Computed values

Calculations on tetragonal BInS2 (space group I4/mcm) with an independent-particle absorption spectrum (r2SCAN, shifted to HSE06's gap) yield a calculated absorption onset offset E_onset − Eg of 1.40 eV, a Δn at 589 nm of 0.820 and an index of refraction n for 589 nm light of 3.21. Calculations on BiNbO4 (space group C2/c) (gap: HSE06, wavelength: 450, thickness: 500) with an independent-particle absorption spectrum (r2SCAN, shifted to HSE06's gap) yield a calculated absorption onset offset E_onset − Eg of 0.10 eV, an index of refraction n for 450 nm light of 2.60 and a Δn at 450 nm of 0.247.